{"compound": "zinc-blende ZnTe", "system": "substitutional aluminum impurity at the zinc site next to a zinc vacancy", "method": "HSE06", "remark": "shallow levels aren't counted", "highest stable charge state [e]": 0, "lowest charge at which the defect is stable [e]": -1}